Simulation summary

At the AM05 level, lead substituting for strontium (PbSr) in MnSrBaO₄ in No. 107 (site fraction 1/4) shows a net spin magnetization integrated over the cell of 0.000 Bohr magnetons and a maximum spin magnetic moment on a single atom of 2.551 Bohr magnetons.